We ran rev-vdW-DF2 on HoSCl (Pmmn) and found that its volume is 26 Å^3/atom.
We ran B1WC on Rb₃CoH₆ (Fm-3m) and found that its photon energy at which the absorption coefficient reaches 10 μm⁻¹ is 5.665 eV, its optical reflectance for 589 nm light is 8.095 %, its real part of the complex refractive index at 589 nm is 1.795, its extinction coefficient k at 589 nm is 0.000, its real part of the complex refractive index at 193 nm is 2.232 and its extinction coefficient k at 193 nm is 1.516.